DFT results

| Compound | Space group | Theory | Result |
|---|---|---|---|
| Ti2VTe4 | C2/m | r2SCAN+rVV10 | elastic constant (C46) 5.5 GPa |
| NiMnSe2O8 | #164 | HSE06 hybrid DFT | calculated least direct gap 4.13 eV |